DFT results

crystal, space group, case, functional, remark, calculated band-gap energy [eV], experiment
Si2N2O, Cmc21, -0.8% biaxial strain in the (100) plane, r2SCAN meta-GGA, -, 5.70, -
3R-silver indium oxide, -, uniaxial strain ε = -1% along [11-20], DFT (PBEsol), -, 0.28, unstrained AgInO2 (R-3m): band gap = 2.0 eV
SrYAgSe3, C2/m, -, HSE06 hybrid DFT, -, 1.58, -
ScPtPd2, P4/mmm, at 10 GPa, r²SCAN+SOC, -, 0.00, -
Br2 Pb2 S1, R-3m, -, SCAN+rVV10, -, 1.67, -
I5 In4 Rb1, I4/m, +1.5% (001) biaxial strain, PBE0+SOC, -, 3.08, -
ordered Mg0.2Hg0.8Se0.2Te0.8, Imm2, at p = 2 GPa, HSE06 hybrid DFT, -, 0.45, -
As1 Os1 Pd1, F-43m, -, optB86b-vdW, -, 0.00, -
B1 Cu2 Ga1 S4, I-4, uniaxial strain ε = +1.5% along [100], LC-ωPBE, -, 7.75, -
C1 N4 Ti2, P-3m1, -, BEEF-vdW, -, 0.95, -
Au1 Cl2 Cs4 H1, P2/m, uniaxial strain ε = +0.5% along [010], DD-RSH-CAM, -, 4.92, -
ordered Mg0.8Zn0.2Se, R3m, at p = 6 GPa, HISS, -, 3.88, -
As1 Be2 Ca1 P1, I4mm, in the SrBe2PAs lattice, HSEsol, -, 1.31, -
ordered Mg0.25Zn0.75Se0.25Te0.75, R3m, -, HSE06 hybrid DFT, -, 2.32, -
H2 Rb1 Si1, C2, +1% (100) biaxial strain, DFT (PBEsol), -, 2.14, -
Al1 P1 Si1, P3m1, -, HSE06 hybrid DFT, -, 1.68, -
MgYPt2, Fm-3m, -, DFT-LDA, -, 0.00, -
Na2InYIBr5, P1, on the lattice of Na2InSbIBr5, mBEEF, -, 3.59, -
Ba1 Y1, Cmmm, -, HSE06 hybrid DFT, -, 0.00, -
Cd3 Se5 Sn3 Te1, P3m1, -, evGW0@r²SCAN, -, 1.13, -
ordered AlP0.25As0.75, P-4m2, "under biaxial strain of +3% in the (001) plane, other dimensions fixed", DFT (PBEsol), -, 1.27, -
Hf3 N4 W1, Cmmm, -, HISS, -, 0.00, -
In1 S3 Sn1, P-31m, -, HSE06+D3(BJ), -, 0.99, -
rhombohedral lanthanum ferrite, -, -, HSE06 hybrid DFT, doubtful, 1.89, -